DFT results

Compound & System & Method & Remark & 2D density of K(film)···Ir(electrode) close contacts [per nm²] & Shortest K(film)–Ir(electrode) distance [angstrom] & avg. contact length, film K to electrode Ir [angstrom] & 2D density of K(film)···Sr(electrode) close contacts [per nm²] & Shortest K(film)–Sr(electrode) distance [angstrom] & avg. contact length, film K to electrode Sr [angstrom] \\
\hline
a shorted capacitor of tetragonal (P4mm) KNbO3 (001) between IrO2-ended SrIrO3(001) electrodes & 17 cation planes thick, ending in KO, cubic perovskite SrIrO3 strained to fit the film, abrupt single-domain model, at the interface that the polarization points away from & r²SCAN+rVV10 & not checked against measurements & 25.4 & 3.39 & 3.39 & 6.3 & 3.88 & 3.88 \\